At the r²SCAN level, the asymmetric 33.6° grain boundary (-2 -13 5)/(-3 -3 2) (Σ33) in CsCl-type RuAl (remark: not checked against measurements) shows an EGB of 1.67 J/m2. According to ωB97M-V//r2SCAN+rVV10, the reaction O-H* + O-HfI3* → (O)2HfI2* + HI (later ligand exchange; following O-H* + HfI4 → O-HfI3* + HI; the grafted Hf is bonded to one O and one OH of the surface) on amorphous SiO2 with 4.1 OH per nm² (1.45 nm² cell) (remark: not checked against measurements; one patch of a glass that a learned potential made) has a net reaction energy to the desorbed, separated products of 0.64 eV, a reaction energy to separated products at the most favourable site found of 0.57 eV, a reaction energy to the adsorbed products, before desorption of 0.17 eV and a desorption energy of the volatile product of 0.47 eV. At the scalar-relativistic PBE0 level, an isolated pair of neutral I and Ir atoms (lowest electronic state found, head-on collision, by centre-of-mass energy) (remark: not checked against measurements; lacks spin-orbit coupling, which matters here) shows an internuclear separation at closest approach for E = 1 eV of 1.948 Å, an internuclear separation at closest approach for E = 3 eV of 1.875 Å, an internuclear separation at closest approach for E = 10 eV of 1.722 Å, an internuclear separation at closest approach for E = 30 eV of 1.524 Å and an internuclear separation at closest approach for E = 100 eV of 1.268 Å. According to ωB97X-D3(BJ), the gas-phase oxidative addition Ir(EtCp) + H2 → IrH2(EtCp) has a Hirshfeld charge q_Ir in reactant 1 of 0.04 e, a H-H bond length (reacting bond, second reactant) of 0.76 Å and a Mayer bond order for the H-H bond of the second reactant that undergoes reaction of 1.00. At the ωB97M-V//ωB97X-D3(BJ) level, the gas-phase dissociative ionization e⁻ + SbMe2(NHMe) → SbMe(NHMe) + CH3⁺ + 2 e⁻ (remark: not checked against measurements) shows a thermochemical threshold Eth(0 K) of 12.19 eV. At the a collision-limit estimate on ωB97M-V//PBE0-D3(BJ) with Lindemann falloff level, the gas-phase reaction Al(C2H5)2(hfac) → Al(C2H5)(hfac) + C2H5 (hfac: hexafluoroacetylacetonate) (remark: not checked against measurements) shows a log k upper limit (base 10, k in s⁻¹) at 300 °C and 100 Pa N2 of -1.4. According to ωB97M(2) with measured sublimation enthalpies, the reaction Zn(C2H5)2(g) + MoO2Cl2(g) → Mo(s) + ZnCl2(g) + C2H6(g) + 2 CO(g) + 2 H2(g) (remark: the same calculation in ωB97M-V missed its lab check) has a ΔH_rxn(298 K) of 0.41 eV. According to r2SCAN+rVV10, Hf0.5Zr0.5O2 in space group Pca2₁ (No. 29) ((011) film, -1% biaxial strain, Hf16Zr16O64 SQS cell, single domain, axis 1 = long axis, axis 3 ∥ P (fluorite reference)) (remark: not checked against measurements) has a C44 of 94 GPa, a C55 of 101 GPa and a C66 of 141 GPa. According to binary-encounter-Bethe (BEB) theory on Hartree-Fock orbitals with an ωB97M-V threshold, gaseous SnH(OMe)2 (name: hydridodimethoxotin) (remark: not checked against measurements) has a peak value of the total electron ionisation cross-section Q_ion of 12.4 Å² and an electron energy at the peak of the ionisation cross section of 78 eV. According to PBEsol on HSE06 geometries, interstitial Zr in monoclinic ZrO2 in P21/c (charge +3, spin 1/2, about C1 symmetry, nucleus: O with 4 Zr at 2.03 to 2.25 Å, 2.03 Å from the atom with the most spin) has a ¹⁷O isotropic hyperfine coupling constant of -0.47 MHz, a ¹⁷O dipolar hyperfine coupling T (A∥ = a_iso + 2T) of -4.06 MHz, a ¹⁷O quadrupolar coupling constant CQ of -2.00 MHz and a spin density integrated over the atom's Voronoi cell of 0.032 electrons. At the HSE06 ΔSCF on r2SCAN+rVV10 geometries level, a Cl atom (bonded to Si; accepting 2 H bonds from O) of intact adsorbed SiH2Cl2 on amorphous InGaZnO4 surface with OH at an areal density of 6.9 nm⁻² (adsorbed at an areal density of 0.86/nm²) (remark: its lab check passed, but had no case like this; one small patch, and a learned potential made the glass; the surface is metastable, as it has a lower form; at best metastable, as a reacted form is lower) shows a Cl 2p3/2 BE (vs. E_vac of the adsorbate-free surface, one-point calibration to experiment) of 203.48 eV. According to r²SCAN, cerium replacing aluminum in alpha-alumina in R-3c, #167 (q = +1) has a cerium–oxygen distance for the 3 closest oxygen neighbors of 2.06 Å, a longitudinal force constant ΦL(Ce–O) for the 3 O atoms nearest to Ce of 15.3 eV/Å², a distance from Ce to each of its 4th through 6th closest O neighbors of 2.34 Å and a Ce–O stretching force constant for the 4th to 6th nearest O atoms of 3.6 eV/Å². According to LAK on r2SCAN geometries, the F-43m SiGe host with bismuth incorporated at 3.12% of the germanium lattice positions (7.3×10²⁰ cm⁻³) (ordered alloy, neutral dopants in a periodic supercell, undoped r2SCAN lattice parameters, without SOC) (remark: not checked against measurements) has a calculated bandgap of the undoped material of 1.112 eV. According to PBE0-D3(BJ)//ωB97X-D3(BJ), the gas-phase ion-pair formation e⁻ + PdCp(NH2) → Pd(NH2)⁺ + Cp⁻ + e⁻ (remark: not checked against measurements) has a thermochemical threshold Eth(0 K) of 8.22 eV. According to r2SCAN on HSE06 geometries, titanium replacing silicon in beta-silicon nitride (charge -1, spin 1/2, about Cs symmetry, nucleus: Si with 4 N at 1.67 to 1.74 Å, 2.99 Å from the atom with the most spin, mean of 2 alike) has a spin density integrated over the atom's Voronoi cell of 0.009 electrons. At the r2SCAN + transition-state theory with r2SCAN vibrations level, the Ca atom adsorbed on Si-terminated CaSi2(0001) (R-3m phase) (most stable termination, unreconstructed) (remark: this method missed its lab check on pure metals' adatoms; this ideal face wouldn't be stable in equilibrium) shows a log10 D of the defect itself, not weighted by its concentration, in cm²/s at 300 °C of -6.1.